Calculated properties

When ordered Ba₀.₅Sr₀.₅ (101̄0) (space group P3̄m1, no. 164) (11.0 Å slab) is calculated with r2SCAN, the surface energy γ is 0.4 J/m^2.

When Ti₄Ir₂Co (0001) (space group R3̄m, no. 166) (13.8 Å slab) is calculated with r²SCAN+rVV10, the surface energy γ is 1.7 J/m^2.